Calculated properties

With r2SCAN+SOC, we obtain for Ti2GaC [R3m, no. 160] an atomic volume of 13.6 A^3/atom.
With r2SCAN, we obtain for Ag3InAl2Se6 [I-4, no. 82] (P = 6 GPa) an atomic volume of 23.5 A^3/atom.
With EV93, we obtain for Ga2AlN2Sb [P63mc] (remark: doubtful) a density of electronic states g(E) within roughly 0.4 eV on either side of the Fermi level of 0.197 states/eV per atom.
With vdW-DF-C09, we obtain for Cr4Cu2CN [Pmm2, no. 25] (uniaxial strain ε = +1.5% along [001]) a density of electronic states g(E) within roughly 0.2 eV on either side of the Fermi level of 0.779 states/eV per atom and a highest spin magnetic moment among all atomic sites of 0.001 Bohr magnetons.
With r2SCAN, we obtain for Ru3Pd3Al5Sn [Cmm2] (-0.5% biaxial strain in the (001) plane) an atomic volume of 14.2 A^3/atom.
With r2SCAN, we obtain for Na2ScH5 [P4/mmm, no. 123] a hole eff. mass (directional harmonic avg.) of 0.905 mₑ.
With SevenNet-0 (machine-learned potential), we obtain for HgSbP [R3m] (remark: doubtful: it relaxed to a cell whose proportions differ from the given one's by over 8%) a bulk elastic modulus of 17 GPa.
Calculations on Sn2GeSiN4 [I-42m, no. 121] with SCAN yield a density of electronic states g(E) within roughly 0.2 eV on either side of the Fermi level of 0.321 states/eV per atom.
With SG4, we obtain for Ir6InAl [P4/mmm] a formation energy of -0.08 eV per atom.
Calculations on Fe2Rh5Pt [I4/mmm, no. 139] ((001) biaxial strain, ε = -1.5%) with PET-OMat-S (machine-learned potential) yield a strain energy of -1.303 meV atom⁻¹ and a mean biaxial stress (tension positive) of -1.103 GPa.
Calculations on CoRu5Sn6 [C2/m, no. 12] ((001)-plane biaxial strain: +2.4%, cell clamped out of plane) with PBEsol yield a mean nearest-neighbour distance of 2.703 angstrom, a shortest bond length from Ru to its first coordination sphere of 2.679 angstrom and a longest Ru bond length in the first coordination shell of 2.889 angstrom.
Calculations on C2N2Se3 [Pnma, no. 62] (P = 3 GPa) with rVV10 (remark: doubtful) yield a hole eff. mass (directional harmonic avg.) of 1.027 mₑ.